DFT results

Within r²SCAN-D4/SMD//B3LYP-D4 with no outer waters, the aqueous conversion of [In(H3SiO4)(OH)(H2O)4]⁺ (octahedral, singlet, ligand bound by 1 O, protonated at O ×3) to [In(H3SiO4)(OH)(H2O)3]⁺ (square pyramidal, singlet, ligand bound by 1 O, protonated at O ×3) (balanced by liquid water; ligand, in any protonation state: silicate) (remark: not checked against measurements) is found to have a ΔG° at 25 °C of 22.9 kJ mol⁻¹.
Within r²SCAN-D4/SMD//B3LYP-D4 with no outer waters, the aqueous conversion of [Ce(OH)3(H2O)4]⁺ (pentagonal bipyramidal, singlet) to [Ce(OH)3(H2O)3]⁺ (octahedral, singlet) (balanced with H2O(l)) (remark: not checked against measurements) is found to have a ΔG° at 25 °C of 2.1 kJ mol⁻¹.
Within ωB97M-V/SMD//B3LYP-D4 with no outer waters, the aqueous conversion of [Al(C5H7O2)(OH)(H2O)3]⁺ (octahedral, singlet, ligand bound by 2 carbonyl O) to [Al(C5H7O2)(OH)(H2O)2]⁺ (trigonal bipyramidal, singlet, ligand bound by 2 carbonyl O) (balanced by liquid water; ligand, in any protonation state: acetylacetonate) (remark: not checked against measurements) is found to have a ΔG° at 25 °C of 10.9 kJ mol⁻¹.
the aqueous conversion of [NbO(OH)4(H2O)]⁻ (distorted octahedral, singlet) to [NbO2(OH)2]⁻ (tetrahedral, singlet) (balanced with H2O(l)) was studied in LC-ωPBE-D3(BJ)/SMD//B3LYP-D4 with no outer waters (remark: not checked against measurements), where its ΔG° at 25 °C equals -1.4 kJ mol⁻¹.
Within ωB97M-V/SMD//B3LYP-D4 with 12 explicit outer waters and a learned potential's vibrations, the aqueous conversion of [Cu(OH)(H2O)] (linear, singlet) to [Cu(OH)(H2O)2] (T-shaped, singlet) (balanced with H2O(l)) (remark: not checked against measurements; unsure by about 10 kJ/mol) is found to have a ΔG° at 25 °C of 8.0 kJ mol⁻¹.
Within LC-ωPBE-D3(BJ)/SMD//B3LYP-D4 with no outer waters, the aqueous conversion of [MoOF3(H2O)2] (distorted octahedral, doublet) to [MoOF3(H2O)] (square pyramidal, doublet) (balanced with H2O(l)) (remark: not checked against measurements) is found to have a ΔG° at 25 °C of 8.2 kJ mol⁻¹.
the aqueous conversion of [NiCl4(H2O)2]²⁻ (octahedral, triplet) to [NiCl4]²⁻ (tetrahedral, triplet) (balanced by liquid water) was studied in ωB97M-V/SMD//B3LYP-D4 with no outer waters (remark: not checked against measurements; a species may have a lower form), where its ΔG° at 25 °C equals -18.3 kJ mol⁻¹.
Within ωB97M-V/SMD//B3LYP-D4 with 12 explicit outer waters and a learned potential's vibrations, the aqueous conversion of [FeF2(OH)(H2O)3]⁻ (octahedral, quintet) to [FeF2(OH)(H2O)2]⁻ (trigonal bipyramidal, quintet) (balanced with H2O(l)) (remark: not checked against measurements; unsure by about 10 kJ/mol) is found to have a ΔG° at 25 °C of 15.0 kJ mol⁻¹.